Simulation summary

When ordered Mg0.375Zn0.625O (space group Pm, no. 6) (under biaxial strain of +2% in the (001) plane) is calculated with PBE, the longest distance from Mg to its first shell of neighbours is 2.021 Å and the strain normal to the (001) plane is -2.827 %.
When SnMg6S4Te3 (space group Immm, no. 71) (under biaxial strain of -0.5% in the (001) plane) is calculated with PBEsol, the longest distance from Mg to its first shell of neighbours is 2.970 Å and the strain normal to the (001) plane is 0.300 %.
We ran PBE on AuCoMg (space group Amm2, no. 38) (under 2.5 GPa) and found that its longest distance from Mg to its first shell of neighbours is 3.090 Å and its change in volume is -2.530 %.
When Mg3B2O6 (space group Pnnm) (+0.75% biaxial strain in the (010) plane) is calculated with PBEsol, the longest distance from Mg to its first shell of neighbours is 2.176 Å and the strain normal to the (010) plane is -0.433 %.
We ran PBE on Hg3Mg3Se5S (space group Cm, no. 8) (under biaxial strain of +1% in the (001) plane) and found that its longest distance from Mg to its first shell of neighbours is 2.637 Å and its strain normal to the (001) plane is -0.810 %.
When ordered Mg0.5Zn0.5WO4 (space group P2, no. 3) (uniaxial strain ε = +1% along [001]) is calculated with PBEsol, the longest distance from Mg to its first shell of neighbours is 2.132 Å and the mean transverse strain is -0.314 %.
When Zn5MgO6 (space group C222, no. 21) (uniaxial strain ε = -1.5% along [001]) is calculated with PBEsol, the longest distance from Mg to its first shell of neighbours is 1.965 Å and the mean transverse strain is 0.657 %.
When ordered Mg0.375Cd0.125Zn0.5O (space group Pm, no. 6) (under biaxial strain of +3% in the (001) plane) is calculated with PBE, the longest distance from Mg to its first shell of neighbours is 2.045 Å and the strain normal to the (001) plane is -3.493 %.